{"formula": "Y2IrGeSi", "sg": "C2/m", "xc": "DFT (r2SCAN)", "zz component of the Ge electric-field-gradient tensor in its principal axis system [×10²¹ V/m²]": 9.30, "asymmetry parameter of the electric field gradient at Ge": 0.96, "Ge quadrupolar coupling constant CQ (absolute value) [MHz]": 44.1, "Ge NQR frequency ν_NQR (highest line) [MHz]": 6.77, "zz component of the Si electric-field-gradient tensor in its principal axis system [×10²¹ V/m²]": 2.73, "asymmetry parameter of the electric field gradient at Si": 0.89}
{"formula": "Mg2Rh3Ga5", "sg": "C2/c", "xc": "DFT (r2SCAN)", "zz component of the Mg electric-field-gradient tensor in its principal axis system [×10²¹ V/m²]": 1.60, "asymmetry parameter of the electric field gradient at Mg": 0.45, "Mg quadrupolar coupling constant CQ (absolute value) [MHz]": 7.71, "Mg NQR frequency ν_NQR (highest line) [MHz]": 2.23}